Simulation summary

When Cu2NiIn (space group F-43m) is calculated with DFT-PBEsol, the electronic density of states near the Fermi level (within about 0.2 eV) is 0.440 states/eV per atom and the avg. Fermi velocity vF is 7.959 10⁵ m/s.
When B2NSb (space group Cm) is calculated with DFT-PBE, the electronic density of states near the Fermi level (within about 0.2 eV) is 0.266 states/eV per atom and the avg. Fermi velocity vF is 6.778 10⁵ m/s.
We ran DFT-PBE on SnFe4Hf2C (space group P4/mmm) (cell parameters taken from Ti2Fe4SnC) (remark: doubtful: the average over energy may be far from the value at the Fermi level itself, and can even change the other way) and found that its electronic density of states near the Fermi level (within about 0.2 eV) is 0.195 states/eV per atom.
We ran DFT-r2SCAN on GaAlNAs (space group Pmm2) and found that its electronic density of states near the Fermi level (within about 0.2 eV) is 0.118 states/eV per atom.
When PtNi3Si4 (space group Pm) (-1.5% biaxial strain in the (001) plane, other dimensions held) is calculated with DFT-PBEsol, the electronic density of states near the Fermi level (within about 0.2 eV) is 0.266 states/eV per atom, the strain-induced change in total energy is 8.679 meV/atom and the mean in-plane stress σ∥ (positive = tensile) is -7.132 GPa.
We ran SCAN on ZrPtGe2 (space group Pmn21) (+1.5% shear strain between [010] and [100]) and found that its electronic density of states near the Fermi level (within about 0.2 eV) is 0.390 states/eV per atom, its strain-induced change in total energy is 0.823 meV/atom and its shear stress τ is 0.999 GPa.
We ran DFT-PBE on ZrHf4C4N (space group R3m) and found that its electronic density of states near the Fermi level (within about 0.2 eV) is 0.157 states/eV per atom.
When an atomically thin sheet of SnNbS4 is calculated with DFT (LDA), the electronic density of states near the Fermi level (within about 0.2 eV) is 0.474 states/eV per atom.
We ran DFT-PBE on calcite-type VBO3 (space group R-3c) and found that its electronic density of states near the Fermi level (within about 0.2 eV) is 0.431 states/eV per atom, its electron spin polarization in an energy window around EF is 100 % and its largest atomic spin magnetic moment is 1.596 Bohr magnetons.
When AlTlNi6N2 (space group P4/mmm) is calculated with DFT (LDA), the electronic density of states near the Fermi level (within about 0.2 eV) is 0.565 states/eV per atom.
When NbSiC2 (space group R3m) is calculated with DFT-PBE, the electronic density of states near the Fermi level (within about 0.2 eV) is 0.453 states/eV per atom and the avg. Fermi velocity vF is 3.429 10⁵ m/s.
When CeS (cerium monosulfide) (space group Fm-3m) is calculated with DFT-PBE (remark: doubtful), the electronic density of states near the Fermi level (within about 0.2 eV) is 2.639 states/eV per atom.
We ran DFT-PBEsol on NaLaFeTaO6 (space group F-43m) (at 9 GPa) and found that its electronic density of states near the Fermi level (within about 0.2 eV) is 0.357 states/eV per atom.
We ran rev-vdW-DF2 on InPbS (space group R-3m) (at 3 GPa) and found that its electronic density of states near the Fermi level (within about 0.2 eV) is 0.527 states/eV per atom.
When ordered NbAs0.25P0.75 (space group C2) is calculated with DFT-r2SCAN (remark: doubtful), the electronic density of states near the Fermi level (within about 0.2 eV) is 0.097 states/eV per atom.
When Sr2InSbS6 (space group Pmm2) is calculated with DFT-PBE, the electronic density of states near the Fermi level (within about 0.2 eV) is 0.032 states/eV per atom.